DFT results

Crystal, Case, Functional, Remark, Gibbs free energy change for the reaction at 100 °C and 1 bar [kJ/mol], Gibbs free energy change for the reaction at 200 °C and 1 bar [kJ/mol], Gibbs free energy change for the reaction at 300 °C and 1 bar [kJ/mol], Gibbs free energy change for the reaction at 400 °C and 1 bar [kJ/mol]
the gas-phase reaction Si(CH3)3(NHSi(CH3)3) + SiH3NHSiH3 → Si(CH3)3(N(SiH3)2) + Si(CH3)3(NH2), second reactant: a molecular model of an imide bridge; surface modeled: silicon nitride, ωB97M-V//ωB97X-D3(BJ), not checked against measurements, -5.7, -7.1, -8.6, -10.3
gas-phase reaction Hf(CH3O)3Cp + C6H5OH → Hf(OC6H5)(CH3O)2Cp + CH3OH, "second reactant: a molecular model of a phenolic hydroxyl; surface modeled: an oxidised carbon mask, or a resist", ωB97M-V//ωB97X-D3(BJ), not checked against measurements, -5.1, -2.8, -0.4, 2.0